| Compound | Space group | Functional | Compression modulus [GPa] |
|---|---|---|---|
| hexagonal Zn4MgSr | #191 | PET-MAD-S 1.6 (machine-learned potential) | 52 |